- MnTi2GeO6 (R3, rhombohedral): r2SCAN+U bulk modulus B0 111 GPa
- ZrSeS2 (P21/m, monoclinic): r2SCAN+rVV10 bulk modulus B0 39 GPa
- Ca2Pd4Sn3 (Cmce, orthorhombic): r²SCAN bulk modulus B0 94 GPa
- RbAg2TaTe4 (Pna21, orthorhombic): r²SCAN bulk modulus B0 13 GPa
- Tl2AlGe4BO12 (I-4, tetragonal): r²SCAN bulk modulus B0 53 GPa
- TaCuSi (P-62m, hexagonal): r²SCAN bulk modulus B0 204 GPa
- Ge9O3N10 (P63, hexagonal): r²SCAN bulk modulus B0 111 GPa
- orthorhombic NH4H2PO4: r2SCAN+rVV10 bulk modulus B0 28 GPa [expt.: NH4H2PO4 (I-42d): bulk modulus 27.9 GPa]